First-principles data

We ran HISS on a sheet of monoclinic Mo2S5Se5W3 [#8] (1-layer-thick film) (remark: doubtful) and found that its electron affinity χ is 3.84 eV.
We ran DFT (PBEsol) on a sheet of ordered MoSe1.6Te0.4 and found that its electron affinity χ is 3.73 eV.
We ran rev-vdW-DF2 on a sheet of 2H-tungsten ditelluride (3-layer-thick film) and found that its electron affinity χ is 3.92 eV.
We ran DFT (r2SCAN) on the (001) surface plane of monoclinic Bi3GaO6 [#14] (12.2 Å thick film) (remark: doubtful: the cells may differ in a second way, such as a distortion that only some of them made, so their differences needn't come from the stated change) and found that its electron affinity χ is 2.49 eV.
When the (11-20) surface plane of rhombohedral Bi2Li4Sr [#166] (9.5 Å thick film) is calculated with hybrid DFT (HSE06), the electron affinity χ is 2.83 eV.
We ran PBEsol+D3(BJ) on a sheet of SnSSe [P2/m] (1 layer) and found that its electron affinity χ is 5.21 eV.
When the (100) surface plane of tetragonal Cd3Se4Sn [#121] (6.2 Å thick film) is calculated with r2SCAN+D3(BJ), the electron affinity χ is 4.82 eV.
We ran WC on the (11-20) surface of YGaSe2 [R-3m] (4.0 Å film) and found that its electron affinity χ is 3.10 eV.
When the (010) surface plane of monoclinic ordered Cs0.4Li0.6Br [#12] (6.5 Å thick film) is calculated with PBEsol+D3(BJ), the electron affinity χ is 1.72 eV.
We ran vdW-DF3-opt1 on a sheet of monoclinic Mo2Se4Te2Zr [#8] (1-layer-thick film) (remark: doubtful) and found that its electron affinity χ is 5.10 eV.
When the (10-10) surface plane of trigonal strontium phosphide [#164] (17.6 Å thick film) is calculated with HISS+SOC, the electron affinity χ is 3.20 eV.
When the (100) surface plane of tetragonal AgI2Tl [#140] (4.1 Å thick film) is calculated with DFT (r2SCAN), the electron affinity χ is 3.41 eV.